DFT results

diamond (carbon), Sn_C–O_C center, charge +1, spin 1/2, about Cs symmetry, nucleus: C with 4 C at 1.53 to 1.55 Å, 2.35 Å from the atom with the most spin
functional: DD-PBE0 on HSE06 geometries
isotropic ¹³C hyperfine coupling a: 21.0 MHz
axial ¹³C hyperfine coupling b (A∥ = a + 2b): 3.11 MHz
net spin on the atom (in its Voronoi cell): 0.024 electrons

4H-silicon carbide, Sc_Si–B_Si center, 4H polytype, charge -1, spin 1/2, on the hexagonal site of Si and the quasi-cubic site of Si, about Cs symmetry, nucleus: C with 1 B at 1.82 Å, 3 Si at 1.92 to 1.93 Å and 1 Sc at 2.81 Å, 2.97 Å from the atom with the most spin
functional: DFT-HSE06
isotropic ¹³C hyperfine coupling a: 25.0 MHz
axial ¹³C hyperfine coupling b (A∥ = a + 2b): 5.04 MHz
net spin on the atom (in its Voronoi cell): 0.049 electrons
net s spin on the atom (in its PAW sphere): 0.004 electrons
net p spin on the atom (in its PAW sphere): 0.028 electrons